First-principles data

PBE+U run on Mn3CoTi2O8 (space group I212121) finished: ΔHf = -2.6 eV/atom
SCAN run on CuAl2 (space group I4/mmm) finished: DOS near EF (about ±0.2 eV) = 0.340 states/eV per atom, avg. Fermi velocity vF = 11.75 10⁵ m/s
GGA-PBEsol run on double perovskite strontium magnesium tungstate (space group I4/m), (001) biaxial strain, ε = -3.6% (remark: doubtful) finished: conduction-band effective mass = 1.29 m_0
MACE-MPA-0+D3(BJ) (machine-learned potential) run on HfPtS2Se2 (space group P3m1), +2% uniaxial strain along [1-100] finished: strain energy Es = 2.907 meV/atom, uniaxial stress σ (positive in tension) = 2.192 GPa
GGA-PBE run on Ru3PtNiSi5 (space group P4mm) finished: volume per atom = 13 A^3/atom
GGA-PBEsol run on LiAgO (space group I4/mmm), started as I-4m2 finished: calculated direct band gap = 1.638 eV
GGA-PBEsol run on gallium(III) antimonide (space group Pm-3m), cell parameters taken from InSb finished: average nearest-neighbor distance = 3.232 Å, mean Ga-site bond distance (CN = 8) = 3.232 Å
GGA-PBE run on WNiAl3 (space group I4mm), at 5 GPa finished: lattice parameter a = 3.096 Å, c-axis length = 14.36 Å, crystal density = 7.802 g/cm^3, average nearest-neighbor distance = 2.574 Å, minimum first-shell distance around Ni = 2.501 Å, largest Ni–ligand distance in the first coordination shell = 3.096 Å
rSCAN run on WMoO6 (space group Fm-3m) (remark: doubtful) finished: conduction-band effective mass = 0.22 m_0
SevenNet-l3i5 (machine-learned potential) run on SrZn2Ge2 (space group I4/mmm), +1% axial strain in the [100] direction finished: volume per atom = 21 A^3/atom
GGA-PBE run on Al4AsSb3 (space group Cm), +1.5% biaxial strain in the (010) plane finished: conduction-band effective mass = 0.08 m_0
Stillinger-Weber (force field) run on CdZn3S2Se2 (space group R3m), (11-20)-plane biaxial strain: +2.4%, cell clamped out of plane finished: strain energy Es = 13.00 meV/atom, mean in-plane stress σ∥ (positive = tensile) = 3.670 GPa